Computed values

MgPbSnTe3 in #156
functional: r2SCAN
remark: doubtful
average electron effective mass: 0.22 mₑ